Compound & Functional & Remark & Diffusion barrier of the Ti_AlV_Al pair along [1$\bar{3}$0] [eV] \\
\hline
grain boundary diffusion of Ti along the Σ5 (310)[001] symmetric tilt grain boundary in fcc Al & r²SCAN & this method missed its lab check; may depend on the cell's width & 1.31 \\